First-principles data

biaxially strained H-covered Si(001)-(2×1), ε = +3.0%, reaction SiCl2(g) + H* → SiHCl2* (insertion in a surface bond) at a surface Si atom, 2.51 nm² surface cell / r2SCAN+rVV10 / Si-Si distance at the transition state (a bond that the reaction forms): 2.34 Å / Si-H distance at the transition state (a bond that the reaction forms): 1.64 Å / Si-H distance at the transition state (a bond that the reaction breaks): 1.93 Å / lower bound on the transition state's imaginary frequency: 436 cm-1